Within DFT-PBEsol, ordered In1.5Al0.5NSb (Cm, #8) is found to have an enthalpy of formation of 0.1 eV per atom.
Within DD-PBE0, HfTiN2O (I4mm) is found to have a calculated lowest direct bandgap of 2.349 eV.